Calculated properties

## MgO (Fm-3m), Ga on Mg's site next to Li on Mg's site, in its lowest form at each charge
HSEsol results
remark: the pair may not be bound; not checked against measurements
relaxation volume at charge -2, Fermi level at the top of the valence band: 15.8 Å3
relaxation volume at charge -2, Fermi level at the bottom of the conduction band: -4.5 Å3
(dE_f/dε_∥)_min over orientations, (001) biaxial strain, tension positive, q = -2, E$_{F}$ = E$_{VBM}$: -238 meV/%
largest (most positive) strain derivative of the formation energy among defect orientations, (001) biaxial tension, charge state -2, Fermi level at the valence band maximum: -236 meV/%
dE_f/dε for uniaxial stress ∥ [110] (ε > 0 in tension, q = -2, E$_{F}$ = E$_{VBM}$, min. over orientations): -118 meV/%
strain coefficient of the formation energy (tension positive) for uniaxial loading along [110] with free lateral relaxation, most positive over orientations, charge -2, Fermi level at E$_{V}$: -102 meV/%

## Nb substituting for W in amorphous W$_{4}$N, site average
r2SCAN meta-GGA results
remark: not checked against measurements; a learned potential made the glass
substitution energy relative to bulk Nb and bulk W: -0.37 eV

## F-for-O substitution in amorphous In-Zn oxide with 5 In to every 1 Zn, oxygen site, original nearest neighbors: Zn 1.93 Å, In 2.10 Å, In 2.14 Å
HISS results
remark: a learned potential made the glass; not checked against measurements; one site in one model
Fermi level, counted upwards from the conduction band minimum, at which the ion takes two electrons and parts into a neutral O vacancy and a distant ion (charge +1): 1.24 eV

## reaction [Pd(C$_{2}$H$_{8}$N$_{2}$)(H$_{2}$O)$_{2}$]²⁺ ⇌ [Pd(C$_{2}$H$_{8}$N$_{2}$)(OH)(H$_{2}$O)]⁺ + H⁺ in aqueous solution, ligand, in any protonation state: ethylenediamine
DLPNO-CCSD(T)/CBS//B3LYP-D4 plus ωB97M-V/SMD solvation with no outer waters and a literature proton hydration energy results
remark: the same calculation in ωB97M-V/SMD missed its lab check; the method's mean absolute error on like measurements is 4.4 log units
pKa value at 25 °C: 4.1

## bare Pd(111), C atom (in C2H5Al; bonded to 3 H and C) of reacted AlEt3 (split into C2H5Al (on Pd) and 2 × C2H5 (on Pd)), coverage 0.95 per nm²
r2SCAN ΔSCF on r2SCAN+rVV10 geometries results
remark: its lab check passed, but had no case like this; other products may be lower; a charge-transfer final state, so the main line may lie higher
C 1s binding energy (referenced to the Fermi level, calibrated to one measured line): 284.53 eV

## O vacancy with added H and Cl near the interface of nitrided SiO2 on the polar faces of 4H-SiC, Si-face (0001) 4H-SiC/nitrided a-SiO$_{2}$ interface 1, 0.9 Å on the SiO$_{2}$ side
HSE06 hybrid DFT results
remark: one site in one model; not checked against measurements
fixed-charge (q = 0) binding energy relative to free H and Cl atoms, positive if bound: 5.92 eV
binding energy (positive if bound) relative to a free H atom and a free Cl atom (Fermi level at the VBM of 4H-SiC): 5.43 eV
binding energy (positive if bound) relative to a free H atom and a free Cl atom (Fermi level at mid-gap of 4H-SiC): 5.92 eV
binding energy (positive if bound) relative to a free H atom and a free Cl atom (Fermi level at the CBM of 4H-SiC): 5.92 eV

## amorphous Ga-Zn oxide (Ga:Zn = 2:1), Ga atom (bonded to 4 O at 1.81 to 1.87 Å) (the highest in coupling of 3 such), defect-free, quenched sample 3
r2SCAN meta-GGA results
remark: such values missed their lab check; a learned potential made the glass
⁷¹Ga QCC (C_Q): 20.9 MHz
quadrupolar asymmetry: 0.54

## 5-layer stack of InSe in AbbA CaaC BccB CaaC AbbA stacking, sites labeled bottom to top, uppercase for anions and lowercase for cations
DFT-LDA results
remark: not checked against measurements
valence band edge E$_{v}$ relative to the vacuum above the top surface: -5.502 eV
E$_{CBM}$ − E$_{vac}$ (top side): -4.902 eV

## monoclinic HfO2 (P21/c), La on Hf's site next to W on Hf's site, charge -2, spin 3/2, about C1 symmetry, nucleus: Hf with 7 O at 2.01 to 2.25 Å, 3.87 Å from the atom with the most spin
r2SCAN on HSE06 geometries results
remark: hardly checked against measurements for such a metal; the isotropic part lacks core polarization
¹⁷⁷Hf isotropic hyperfine parameter a$_{iso}$: 4.55 MHz
dipolar ¹⁷⁷Hf hyperfine coupling constant T (A∥ = a$_{iso}$ + 2T): -0.36 MHz

## a-SrTiO$_{3}$, reaction Ti-O + HF → Ti-F + H-O of one molecule with one Ti-O bond, at a single typical bond 1.8 Å long, where the attacked titanium has 4 Ti–O bonds and the leaving oxygen has 1 O–Ti and 3 O–Sr bonds, the reacting one at 109°, 114° and 124° to the others
PBE0-D3(BJ) on r2SCAN+rVV10 geometries results
remark: a learned potential made the glass; the molecule falls apart with no barrier; the attacked bond doesn't fully break
calculated supercell band gap at Γ in the product state: 5.28 eV

## a-La$_{2}$Si$_{2}$O$_{7}$, reaction La-O + NH3 → La-NH2 + H-O of one molecule with one La-O bond, one representative scissile bond (2.43 Å), attacked La centre bound to 8 O, leaving-group O bound to 1 Si and 2 La at 108° and 157° to the scissile bond
r2SCAN+rVV10 results
remark: not checked against measurements; a learned potential made the glass; other bonds change too; the search is unsure in glasses with a metal; includes a lasting rearrangement of the glass
ΔE(free molecule + empty glass → pre-reaction complex): 0.84 eV

## clean Mo(110), C atom (bonded to 3 H and C) of intact adsorbed Pt(MeCp)Me3, at a coverage of 0.89/nm²
r2SCAN ΔSCF on r2SCAN+rVV10 geometries results
remark: not checked against measurements; partly dissociated, with a bond stretched by over 18%
core-level C 1s binding-energy shift (relative to C bonded to 3 H and C in gaseous Pt(MeCp)Me3, after adding the adsorbate-free surface's work function): -1.13 eV
initial-state part of the C 1s shift (relative to C bonded to 3 H and C in gaseous Pt(MeCp)Me3, after adding the adsorbate-free surface's work function): 1.27 eV
final-state (screening) part of the C 1s shift (relative to C bonded to 3 H and C in gaseous Pt(MeCp)Me3, after adding the adsorbate-free surface's work function): -2.40 eV